Calculated properties

[LAK] MgSO4(110) slab (space group I4_1/amd), 11.6 Å slab: calculated band gap E_g = 6.00 eV
[DFT (r2SCAN)] AuCu2In4 (space group C2/m), (100) surface, 3.6 Å film: calculated band gap E_g = 0.00 eV
[HISS] Pd4Au5 (space group I4/mmm): calculated band gap E_g = 0.00 eV
[DFT (r2SCAN)] V2Co5Ni (space group I4/mmm) (remark: doubtful): calculated band gap E_g = 0.00 eV
[TASK] Cs2TlAs (space group P21/m): calculated band gap E_g = 0.99 eV
[DFT-PBEsol] InGa3Al4Sb7As (space group P1) (remark: doubtful: the gap is so narrow that the bands may be crossed or inverted): calculated band gap E_g = 0.13 eV
[SCAN+rVV10] TaRuRhGe, (100)-oriented film, roughly 8 angstroms thick: calculated band gap E_g = 0.00 eV
[hybrid DFT (HSE06)] TaMo10(100) slab (space group C2/m), 11.2 Å slab: calculated band gap E_g = 0.00 eV
[PBEsol+DMFT] Ti6In2N, (111)-oriented film, thickness ≈ 10 Å, indices referred to the ordered cell, Al substituted for the outermost In: calculated band gap E_g = 0.00 eV
[DFT-PBEsol] PtAu(10-10) slab (space group P6_3/mmc), 7.3 Å slab: calculated band gap E_g = 0.00 eV [lab value: bulk Au0.5Pt0.5 (alloy): band gap 0 eV (metallic, no gap)]
[HSEsol] Mn2Ag2AlS6(010) slab (space group C2/m), 10.1 Å slab (remark: doubtful): calculated band gap E_g = 0.54 eV
[BEEF-vdW] MgRuNiGa(110) slab (space group F-43m), 6.3 Å slab: calculated band gap E_g = 0.00 eV
[HISS+SOC] Cs2PoCl2Br4(101) slab (space group I4/mmm), 18.8 Å slab: calculated band gap E_g = 2.83 eV
[DFT (r2SCAN)] CaTi2WO8(100) slab (space group C2/m), 7.0 Å slab: calculated band gap E_g = 3.03 eV
[hybrid DFT (HSE06)] Pd2CuIn3 (space group P4/mmm): calculated band gap E_g = 0.00 eV
[DFT-PBEsol] BaSI(010) slab (space group C2/m), 6.4 Å slab: calculated band gap E_g = 1.97 eV